| compound | theory | spacing [Å] |
|---|---|---|
| Sb(0001) on La2SiO5(100) (X1 oxyorthosilicate structure) | r2SCAN+rVV10 | 2.79 |
| In(101) on TiO$_{2}$(101) (rutile structure) | r2SCAN+rVV10 | 2.26 |
| Cu(111) on Si3N4(10−10) (α-silicon nitride structure) | r2SCAN+rVV10 | 1.84 |
| CuZn(110) on LiYF$_{4}$(112) (scheelite type) | r2SCAN+rVV10 | 2.22 |
| V(110) on TiO$_{2}$(100) (rutile structure) | r2SCAN+rVV10 | 1.24 |
| Ir(001) on AlN(10−10) (wurtzite type) | r2SCAN+rVV10 | 1.96 |
| TiAl(101) on N-ended Ta2N(−12−11) (ε-Fe2N structure) | r2SCAN+rVV10 | 1.34 |
| Cu(001) on YVO4(110) (zircon structure) | r2SCAN+rVV10 | 1.72 |
| Co(0001) on SiO$_{2}$(100) (rutile structure) | r2SCAN+rVV10 | 1.98 |
| Rh(111) on SiO$_{2}$(110) (rutile structure) | r2SCAN+rVV10 | 2.00 |
| Pt(001) on SiO2(110) (rutile structure) | r2SCAN+rVV10 | 1.87 |
| Ni(111) on Sr-terminated SrHfO$_{3}$(010) (orthorhombic perovskite type) | r2SCAN+rVV10 | 2.37 |
| Au(001) on C(110) (diamond structure) | r2SCAN+rVV10 | 1.83 |
| Ru(0001) on SnO$_{2}$(110) (rutile type) | r2SCAN+rVV10 | 1.72 |
| Pd(111) on HfO2(101) (tetragonal zirconia structure) | r2SCAN+rVV10 | 2.03 |
| Nb(110) on GaN(11−20) (wurtzite type) | r2SCAN+rVV10 | 1.69 |